| compound | space group | system | functional | remark | result |
|---|---|---|---|---|---|
| CrCo$_{5}$ | - | (100) thin film, film thickness ~7 Å, {110}-oriented with respect to the parent cubic axes | PBEsol | doubtful | net spin moment 0.89 Bohr magnetons per atom |
| Y2SSeH2 | P-3m1 | (11-20) surface, 3.8 Å film | PET-OMAD-S (machine-learned potential) | - | surface energy σ 0.92 J/m² |
| TiCoGe | Pnma | - | r2SCAN | - | formation energy -0.57 eV/atom |
| Ca2YAu2AgIn3 | Cm | - | r2SCAN | - | near-Fermi-level density of states (DOS, window half-width ≈ 0.4 eV) 0.472 states/eV per atom |